Formula	System	Functional	Remark	Molecular adsorption energy (negative if bound) [eV]
clean TiN (100) facet	tricarbonyl(cycloheptatriene)molybdenum adsorbed on a full inhibitor layer of 3-hexyne (bound by hexyne → C6H9* + ½ H2; 2.8 per nm²), 1.78 nm² cell	r2SCAN+rVV10	not checked against measurements	-0.68
hydroxylated monoclinic HfO2(-111) slab with a terminal OH density of 2.3 nm⁻² and a bridging OH density of 2.3 nm⁻²	HfCl4 adsorbed on a full inhibitor layer of butanethiol (bound by BuSH + OH* → C4H9S* + H2O; 3.8 per nm²), less one molecule per cell,, 1.31 nm² cell	HSE06-D3(BJ)//r2SCAN+rVV10	not checked against measurements	-2.37
bare W(110)	tetrakis(dimethylamido)hafnium adsorbed on a full inhibitor layer of (tert-butyl)(dimethylamino)dimethylsilane (bound by SiMe2(tBu)(NMe2) → SiC8H20N* + ½ H2; 2.0 per nm²), less one molecule per cell,, 1.48 nm² cell	optB88-vdW//r2SCAN+rVV10	not checked against measurements	-0.98
α-cristobalite SiO2(101) with 4.9 Q³ silanols per nm²	(cyclopentadienyl)tris(dimethylamido)hafnium adsorbed, 1.63 nm² cell	optB88-vdW//r2SCAN+rVV10	not checked against measurements	-1.29
Mo(110)-(2×1)-O (0.5 ML, threefold hollow sites)	bis(ethylcyclopentadienyl)ruthenium adsorbed on a full inhibitor layer of aniline (bound by aniline → C6H6N* + ½ H2; 3.9 per nm²), less one molecule per cell,, 1.82 nm² cell	optB88-vdW//r2SCAN+rVV10	not checked against measurements	-0.97
Ru(0001) (clean surface)	bis(ethylcyclopentadienyl)ruthenium adsorbed on a full inhibitor layer of CF3C2H4SH (bound by CF3C2H4SH → C3H4SF3* + ½ H2; 5.7 per nm²), less one molecule per cell,, 1.57 nm² cell	r2SCAN+rVV10	not checked against measurements; the reference layer relaxed to a lower form	-0.79
amorphous Si3N4 with 4.3 NH2 and 4.3 NH per nm²	tris(acetylacetonato)rhodium adsorbed, 2.33 nm² cell	ωB97M-V//r2SCAN+rVV10	not checked against measurements; one patch of a glass that a learned potential made; the slab has a lower form	-1.19
Cu(111) (clean surface)	bis(cyclopentadienyl)nickel adsorbed, 0.88 nm² cell	r2SCAN+rVV10	-	-0.98
model native oxide of W: a-WO3, 4.1 OH nm⁻²	MoCl5 adsorbed on a full inhibitor layer of acetic acid (bound by AcOH + OH* → C2H3O2* + H2O; 3.4 per nm²), 1.46 nm² cell	rev-vdW-DF2//r2SCAN+rVV10	not checked against measurements; one patch of a glass that a learned potential made	-0.97
Co(0001) with 1 ML of H in fcc hollow sites	MoO2Cl2 adsorbed, 0.84 nm² cell	rev-vdW-DF2//r2SCAN+rVV10	not checked against measurements	-0.37
amorphous MoO3 with an OH density of 4.1 nm⁻², as a model of native Mo oxide	H2 adsorbed on a full inhibitor layer of butylphosphonic acid (bound by BuPO3H2 + OH* → PC4H10O3* + H2O; 3.4 per nm²), 1.46 nm² cell	optB88-vdW//r2SCAN+rVV10	r2SCAN+rVV10 missed its lab check on layers' densities and losses; one patch of a glass that a learned potential made; the reference surface relaxed to a lower form	-0.11
O-MoOCl3*-bearing amorphous Ta2O5 surface with 4.7 OH per nm², made by O-H* + MoOCl4 → O-MoOCl3* + HCl	H2 adsorbed, 1.27 nm² cell	r2SCAN+rVV10	not checked against measurements; one patch of a glass that a learned potential made; the precursor's own reaction is doubtful; the slab has a lower form	-0.08